crystal & space group & functional & mean atomic volume [Å³/atom] \\
\hline
Ga$_{4}$NP$_{2}$Sb & P3m1 & r2SCAN+D3(BJ)-ATM & 20 \\
LuCuO3 & Pnma & HSE06 hybrid DFT & 11 \\
MgHgGePbP4 & I-4 & MACE-MPA-0 (machine-learned potential) & 25 \\
TaVP$_{2}$O$_{10}$ & P4mm & DFT (PBEsol) & 12 \\